Simulation summary

PBEsol run on trigonal Cr2Nb4C3 in P-3m1, on the lattice of Ta2Nb4C3 finished: calculated band gap E_g = 0.0 eV
PBE+D3 run on trigonal Ga3AlN3P in P3m1, +1.5% shear strain between [11-20] and [1-100] finished: calculated band gap E_g = 0.0 eV
WC run on cubic perovskite SrNbO3, -0.5% biaxial strain in the (001) plane finished: calculated band gap E_g = 0.0 eV
LAK run on rhombohedral Cd2BiTaO6 in R-3, -2% biaxial strain in the (0001) plane finished: calculated band gap E_g = 2.7 eV
HSE06@PBE run on monoclinic InGa2Al3As6 in Pm, +4.5% shear strain between [010] and [001] finished: calculated band gap E_g = 1.4 eV
GW (G0W0 from PBE) run on tetragonal InBP2 in P-4m2, +1% biaxial strain in the (001) plane finished: calculated band gap E_g = 0.7 eV
PBE+rVV10L run on RuMo3Si8 in Cmmm, on the lattice of RuCo3Si8 finished: calculated band gap E_g = 0.0 eV
r²SCAN+rVV10 run on InTe, two-dimensional (2D) nanosheet finished: calculated band gap E_g = 2.0 eV